Calculated properties

* BaSr2RuSb2O6 in P3m1: r2SCAN volume 16.0 Å³/atom
* Y2SSeH2 in P-3m1, (11-20) face, thickness t = 7.5 Å: r2SCAN EA 2.97 eV
* Sc2Ir6B in Fm-3m, (1 1 1) face, thickness t = 9.2 Å: r2SCAN workfunction 5.14 eV
* CuAuO2 in P6_3/mmc, (10-10) face, thickness t = 12.9 Å: optPBE-vdW magnetic moment per atom 0.10 μB/atom